DFT results

Cu2FePd (space group P4mm) | r2SCAN (remark: without LO-TO splitting) | highest phonon wavenumber at q = 0 (without LO–TO splitting): 255 cm^-1
Ba2MgSi (space group Amm2) | PBEsol (remark: without LO-TO splitting) | highest phonon wavenumber at q = 0 (without LO–TO splitting): 275 cm^-1
CGe3Si2 (space group Imm2), +0.75% shear strain between [010] and [100] | r2SCAN (remark: without LO-TO splitting) | highest phonon wavenumber at q = 0 (without LO–TO splitting): 651 cm^-1
chalcopyrite copper gallium ditelluride (space group I-42d), +1.5% uniaxial strain along [001] | MACE-MPA-0 (machine-learned potential) (remark: without LO-TO splitting) | highest phonon wavenumber at q = 0 (without LO–TO splitting): 191 cm^-1